First-principles data

[r²SCAN] LiMgZn₃Al in R3m, rhombohedral: ω_max(Γ) of the simulation cell = 376.9 cm⁻¹, E_mix (ref. Mg₂Zn₃Al and Li₂Zn₃Al, both R-3m) = -20.70 meV atom⁻¹
[LDA] SnSi4C5 in I-4m2 (remark: doubtful: it includes the strain energy of another functional's geometry): formation energy from the elements = 0.0 eV/atom
[PET-OMat-S (machine-learned potential)] Mo4GeSn3 in P-43m: mean atomic volume = 29 Å³ per atom
[r²SCAN] Sr₄ZnCuO₆ in C2/m, monoclinic (remark: without LO-TO splitting): maximum zone-center phonon frequency (no LO-TO splitting) = 560 cm⁻¹
[r²SCAN] Mg₃ZrAu₄ in Im-3m, cubic, at the lattice parameters of Mg₃ZrIr₄: calculated band gap = 0.0 eV
[HSE] MgMnNi4Au2N2 in I4/mmm, -3% biaxial strain in the (100) plane (remark: not the ground state; doubtful): strain energy = 20.14 meV atom⁻¹, mean biaxial stress (tension positive) = -8.966 GPa
[PET-OMAD-S (machine-learned potential)] LaPtZn in P-6m2, hexagonal (remark: doubtful: it relaxed to a cell whose proportions differ from the given one's by over 8%): G_VRH = 8.79 GPa, E_Hill = 25.43 GPa, elastic stiffness constant C11 = 127.0 GPa, elastic stiffness constant C12 = 121.3 GPa, elastic stiffness constant C13 = 62.75 GPa, elastic stiffness constant C33 = 70.82 GPa
[BEEF-vdW] Hf₃Rh in Fm-3m, cubic: lowest q = 0 optical phonon frequency ν_opt (minus sign if imaginary) = 106.4 cm⁻¹
[LDA] ordered Cd₀.₇₅Zn₀.₂₅Se₀.₅Te₀.₅ in Amm2, orthorhombic (remark: without LO-TO splitting): maximum zone-center phonon frequency (no LO-TO splitting) = 190 cm⁻¹
[r2SCAN+SOC] Sn₁₁C in P3m1, trigonal: calculated band gap = 0.0 eV
[HISS+SOC] SrGe5Te6 in C2/m: calculated band gap = 1.2 eV
[GGA-PBEsol] La₂HfO₅ in C2/c, monoclinic: mean atomic volume = 15 Å³ per atom
[r²SCAN] SrGaAlS₄ in P4/nbm, tetragonal: mass density = 3.140 g/cm3, ⟨d_NN⟩ = 2.402 Å, unit-cell edge length a = 7.452 Å, c = 5.953 Å, average nearest-neighbor distance around S (CN = 2) = 2.277 Å
[HSE] La2ScRhZn2 in I4/mmm: calculated band gap = 0.0 eV
[HSE06+D3] AuS (gold monosulfide) in C2/m, monoclinic, biaxially strained by -1.5% in the (100) plane: unit-cell edge length a = 8.560 Å, length of lattice vector b = 3.448 Å, c = 6.212 Å, mass density = 8.497 g/cm3, ⟨d_NN⟩ = 2.305 Å, minimum distance from Au to its nearest neighbors = 2.292 Å
[GGA-PBEsol] TiBr2 in R3m: calculated minimum direct energy gap = 1.089 eV
[GFN1-xTB (tight binding)] AlB3N4 in P-43m, +3% uniaxial strain along [111]: strain energy = 9.836 meV atom⁻¹, σ_uniaxial (tensile > 0) = 14.20 GPa
[PET-OMAD-S (machine-learned potential)] SrCaAuBi in F-43m, cubic: B_0 = 42 GPa
[HLE16] CsCdP in P-6m2, hexagonal: calculated minimum direct energy gap = 1.115 eV
[SOGGA] MgPt2In in P4/mmm: formation energy from the elements = -0.6 eV/atom
[mBEEF] ordered CaSn₀.₅Ge₀.₅P₂ in I-4, tetragonal: formation energy from the elements = -0.6 eV/atom
[HISS] NbNiCuAl in P6₃mc, hexagonal, at the lattice parameters of ZrNiCuAl: calculated band gap = 0.0 eV
[PET-OMat-S (machine-learned potential)] ordered Ta₁.₅Nb₁.₅C₂ in Amm2, orthorhombic: G_VRH = 106.2 GPa, E_Hill = 279.8 GPa, ω_max(Γ) of the simulation cell = 531.7 cm⁻¹, E_mix (ref. Nb₃C₂ and Ta₃C₂, both P4/mbm) = 1.905 meV atom⁻¹, Hill-averaged Poisson ratio = 0.317, longitudinal sound velocity v_l (polycrystalline) = 5.811 km s⁻¹
[HISS] MgYZn₄ in P6/mmm, hexagonal: near-Fermi-level density of states (DOS, window half-width ≈ 0.2 eV) = 0.401 states/eV per atom